Simulation summary

one W atom on suspended graphene containing a single C vacancy by rev-vdW-DF2 on r2SCAN+rVV10 geometries (remark: not checked against measurements; leaving the opening costs more) → barrier to pass through the sheet from where it lands 4.15 eV
Si dangling bond with two Si and one O back bonds near the Si(001)/SiO2 interface, 1.2 Å into the Si from interface 1, total charge 0, reaction: Si• + NH3 → Si-NH2 + H by HSE06 (remark: one path at one site in one model; the released atom ends up bonded, not free; an end point may not be fully relaxed; not checked against measurements) → energy of the initial state relative to the neutral dangling bond alone and NH3 in the gas 0.12 eV